DFT results

- a-Ga-Zn-O (cation ratio Ga:Zn = 1:2), O atom (bonded to 2 Ga and 2 Zn; 3.29 Å from the defect) at interstitial H (charge +1; as a hydroxyl; nearest metals Zn at 2.5 Å, Zn at 2.5 Å, Zn at 2.5 Å, Zn at 2.8 Å and Zn at 2.8 Å): LAK on r²SCAN geometries (remark: such values missed their lab check; a learned potential made the glass) quadrupole coupling C_Q of ¹⁷O 2.08 MHz
- amorphous 1:2:1 indium-gallium-zinc oxide, O atom (bonded to 2 Ga and 1 Zn; 2.71 Å from the defect) at interstitial H (charge -1; as H on metal; nearest metals Ga at 1.6 Å, Zn at 2.6 Å, Ga at 2.8 Å, Zn at 2.9 Å and In at 3.0 Å): DFT-r2SCAN (remark: such values missed their lab check; a learned potential made the glass; usually not the lowest form at this charge; includes a lasting rearrangement of the glass) quadrupole coupling C_Q of ¹⁷O 4.78 MHz, field-gradient asymmetry η 0.14
- amorphous In-Ga oxide (In:Ga = 1:5), O atom (bonded to 3 Ga; 2.64 Å from the defect) at an O vacancy (charge +2; the missing O was bonded to 4 Ga; nearest metals Ga at 2.1 Å, Ga at 2.3 Å, Ga at 2.4 Å, Ga at 2.7 Å and Ga at 3.1 Å): HSE06 on r²SCAN geometries (remark: such values missed their lab check; a learned potential made the glass; includes a lasting rearrangement of the glass) quadrupole coupling C_Q of ¹⁷O 6.74 MHz
- a-Ga-Zn-O (cation ratio Ga:Zn = 5:1), O atom (bonded to 3 Ga; 3.61 Å from the defect) at an O vacancy (charge 0; the missing O was bonded to 3 Ga; nearest metals Ga at 1.4 Å, Ga at 1.6 Å, Ga at 2.0 Å, Ga at 2.8 Å and Zn at 3.1 Å): DFT-r2SCAN (remark: such values missed their lab check; a learned potential made the glass) quadrupole coupling C_Q of ¹⁷O 4.32 MHz, field-gradient asymmetry η 0.41
- melt-quenched amorphous InGaZnO4 (quench rate 270 K/ps), O atom (bonded to 2 Ga and 1 Zn; 3.34 Å from the defect) at interstitial H (charge +1; as a hydroxyl; nearest metals Zn at 2.3 Å, Zn at 2.5 Å, Ga at 2.7 Å, Ga at 3.0 Å and In at 3.0 Å): LAK on r²SCAN geometries (remark: such values missed their lab check; a learned potential made the glass) quadrupole coupling C_Q of ¹⁷O 4.51 MHz
- amorphous In-Ga-Zn oxide (In:Ga:Zn = 2:3:1), O atom (bonded to 2 In and 2 Ga; 2.82 Å from the defect) at an O vacancy (charge 0; the missing O was bonded to 2 In and 2 Ga; nearest metals Ga at 1.6 Å, In at 1.8 Å, In at 2.5 Å, Ga at 2.8 Å and Zn at 2.9 Å): DFT-r2SCAN (remark: such values missed their lab check; a learned potential made the glass) quadrupole coupling C_Q of ¹⁷O -2.91 MHz, field-gradient asymmetry η 0.88
- amorphous 1:3:2 indium-gallium-zinc oxide, O atom (neighbours Ga at 1.94 Å (which has 4 O), Zn at 1.98 Å (4 O), Ga at 1.99 Å (6 O); 2.19 Å from the defect) at an O vacancy (charge 0; the missing O was bonded to 3 Ga; nearest metals Ga at 1.6 Å, Ga at 2.5 Å, Zn at 2.6 Å, Ga at 2.6 Å and Ga at 3.3 Å): DFT-r2SCAN (remark: such values missed their lab check; a learned potential made the glass) quadrupole coupling C_Q of ¹⁷O -3.78 MHz, field-gradient asymmetry η 0.40
- a-In-Zn-O (cation ratio In:Zn = 5:1), O atom (bonded to 3 In and 1 Zn; 3.52 Å from the defect) at interstitial H (charge -1; as H on metal; nearest metals Zn at 1.7 Å, In at 1.9 Å, In at 2.3 Å, In at 3.1 Å and In at 3.4 Å): HSE06 on r²SCAN geometries (remark: such values missed their lab check; a learned potential made the glass; usually not the lowest form at this charge) quadrupole coupling C_Q of ¹⁷O 3.42 MHz
- amorphous In-Ga-Zn oxide (In:Ga:Zn = 2:1:2), O atom (bonded to 1 In and 2 Zn at 1.86 to 2.10 Å), defect-free, quenched sample 6: DFT-r2SCAN (remark: such values missed their lab check; a learned potential made the glass) quadrupole coupling C_Q of ¹⁷O 3.35 MHz, field-gradient asymmetry η 0.13
- amorphous 2:1:3 indium-gallium-zinc oxide, O atom (bonded to 1 In and 3 Zn; to 4 Zn without the defect; 3.04 Å from the defect) at an O vacancy holding two H (charge 0; as two H on metals; the missing O was bonded to 1 Ga and 3 Zn; nearest metals Zn at 1.9 Å, Zn at 2.0 Å, Zn at 2.5 Å, Ga at 3.2 Å and Zn at 3.3 Å): HSE06 on r²SCAN geometries (remark: such values missed their lab check; a learned potential made the glass) quadrupole coupling C_Q of ¹⁷O -2.63 MHz
- amorphous In-Ga oxide (In:Ga = 1:1), O atom (bonded to 3 In and 1 Ga; 3.21 Å from the defect) at an O vacancy holding one H (charge -1; as H on metal; the missing O was bonded to 4 In; nearest metals In at 2.0 Å, In at 2.1 Å, In at 2.3 Å, In at 2.4 Å and In at 3.8 Å): LAK on r²SCAN geometries (remark: such values missed their lab check; a learned potential made the glass; it may ionize in a larger cell; metals trap two of the electrons, and in HSE06 such forms are almost never as stable as charge +1) quadrupole coupling C_Q of ¹⁷O 2.94 MHz
- a-In-Ga-O (cation ratio In:Ga = 2:1), O atom (bonded to 2 In and 1 Ga; 2.66 Å from the defect) at interstitial H (charge -1; as H on metal; nearest metals Ga at 1.6 Å, In at 2.5 Å, In at 2.8 Å, In at 3.0 Å and Ga at 3.2 Å): HSE06 on r²SCAN geometries (remark: such values missed their lab check; a learned potential made the glass; usually not the lowest form at this charge) quadrupole coupling C_Q of ¹⁷O 6.30 MHz
- a-Ga-Zn-O (cation ratio Ga:Zn = 1:1), O atom (bonded to 2 Ga and 1 Zn; 3.34 Å from the defect) at interstitial H (charge -1; as a hydroxyl; nearest metals Zn at 2.4 Å, Ga at 2.5 Å, Ga at 2.6 Å, Zn at 2.7 Å and Ga at 3.0 Å): DFT-r2SCAN (remark: such values missed their lab check; a learned potential made the glass; metals trap two of the electrons; includes a lasting rearrangement of the glass) quadrupole coupling C_Q of ¹⁷O 4.45 MHz, field-gradient asymmetry η 0.37
- a-In-Zn-O (cation ratio In:Zn = 1:3), O atom (bonded to 2 In and 2 Zn; 3.23 Å from the defect) at an O vacancy (charge 0; the missing O was bonded to 1 In and 3 Zn; nearest metals In at 1.7 Å, Zn at 1.8 Å, Zn at 2.1 Å, Zn at 2.5 Å and In at 3.3 Å): HSE06 on r²SCAN geometries (remark: such values missed their lab check; a learned potential made the glass; it may ionize in a larger cell; the sign means little, as η is near 1) quadrupole coupling C_Q of ¹⁷O -2.40 MHz
- a-In-Zn-O (cation ratio In:Zn = 1:5), O atom (bonded to 4 Zn at 1.88 to 2.02 Å) (the higher in coupling of 2 such), melt-quench model no. 6, without defects: DFT-r2SCAN (remark: such values missed their lab check; a learned potential made the glass) quadrupole coupling C_Q of ¹⁷O 1.37 MHz, field-gradient asymmetry η 0.45
- amorphous 3:2:1 indium-gallium-zinc oxide, O atom (bonded to 1 In and 2 Ga at 1.79 to 2.12 Å) (the higher in coupling of 2 such), melt-quench model no. 4, without defects: HSE06 on r²SCAN geometries (remark: such values missed their lab check; a learned potential made the glass) quadrupole coupling C_Q of ¹⁷O 6.65 MHz
- amorphous In-Zn oxide (In:Zn = 1:2), O atom (bonded to 2 In and 2 Zn at 1.97 to 2.19 Å), defect-free, quenched sample 3: HSE06 on r²SCAN geometries (remark: such values missed their lab check; a learned potential made the glass) quadrupole coupling C_Q of ¹⁷O 3.46 MHz
- amorphous 1:1:2 indium-gallium-zinc oxide, O atom (bonded to 2 Ga at 1.79 to 1.80 Å), melt-quench model no. 7, without defects: HSE06 on r²SCAN geometries (remark: such values missed their lab check; a learned potential made the glass; the sign means little, as η is near 1) quadrupole coupling C_Q of ¹⁷O 4.67 MHz
- amorphous In-Ga-Zn oxide (In:Ga:Zn = 5:1:3), O atom (bonded to 4 In and 1 Zn; 3.39 Å from the defect) at interstitial H (charge -1; as a hydroxyl; nearest metals Zn at 2.3 Å, Zn at 2.4 Å, In at 2.5 Å, Zn at 2.7 Å and Ga at 2.8 Å): LAK on r²SCAN geometries (remark: such values missed their lab check; a learned potential made the glass; the structure isn't a minimum in HSE06; it may ionize in a larger cell; metals trap two of the electrons, and in HSE06 such forms are almost never as stable as charge +1; includes a lasting rearrangement of the glass) quadrupole coupling C_Q of ¹⁷O -1.28 MHz
- a-In-Zn-O (cation ratio In:Zn = 2:1), O atom (bonded to 3 In and 1 Zn at 1.96 to 2.30 Å), melt-quench model no. 5, without defects: DFT-r2SCAN (remark: such values missed their lab check; a learned potential made the glass; the sign means little, as η is near 1) quadrupole coupling C_Q of ¹⁷O 1.73 MHz, field-gradient asymmetry η 0.91
- a-Ga-Zn-O (cation ratio Ga:Zn = 1:5), O atom (bonded to 4 Zn; 3.26 Å from the defect) at interstitial H (charge -1; as H on metal; nearest metals Zn at 1.6 Å, Zn at 1.7 Å, Zn at 2.5 Å, Zn at 3.0 Å and Ga at 3.0 Å): DFT-r2SCAN (remark: such values missed their lab check; a learned potential made the glass; usually not the lowest form at this charge; includes a lasting rearrangement of the glass; the sign means little, as η is near 1) quadrupole coupling C_Q of ¹⁷O -1.99 MHz, field-gradient asymmetry η 0.96
- amorphous 1:4:1 indium-gallium-zinc oxide, O atom (bonded to 3 Ga; 3.24 Å from the defect) at an O vacancy (charge 0; the missing O was bonded to 1 In, 1 Ga and 1 Zn; nearest metals Ga at 1.5 Å, In at 1.6 Å, Zn at 2.2 Å, Ga at 3.3 Å and Ga at 3.6 Å): HSE06 on r²SCAN geometries (remark: such values missed their lab check; a learned potential made the glass) quadrupole coupling C_Q of ¹⁷O 5.72 MHz
- a-In-Ga-O (cation ratio In:Ga = 1:2), O atom (bonded to 3 In and 1 Ga; 2.48 Å from the defect) at an O vacancy holding two H (charge 0; as two H on metals; the missing O was bonded to 2 Ga; nearest metals Ga at 1.7 Å, Ga at 1.9 Å, Ga at 2.6 Å, In at 3.4 Å and In at 3.5 Å): HSE06 on r²SCAN geometries (remark: such values missed their lab check; a learned potential made the glass; includes a lasting rearrangement of the glass) quadrupole coupling C_Q of ¹⁷O 3.74 MHz
- amorphous 5:1:6 indium-gallium-zinc oxide, O atom (bonded to 1 In, 1 Ga and 2 Zn; 3.75 Å from the defect) at interstitial H (charge -1; as a hydroxyl; nearest metals Zn at 2.3 Å, Zn at 2.4 Å, Zn at 2.5 Å, In at 2.5 Å and Zn at 2.8 Å): DFT-r2SCAN (remark: such values missed their lab check; a learned potential made the glass; it may ionize in a larger cell; metals trap two of the electrons, and in HSE06 such forms are almost never as stable as charge +1) quadrupole coupling C_Q of ¹⁷O -1.62 MHz, field-gradient asymmetry η 0.83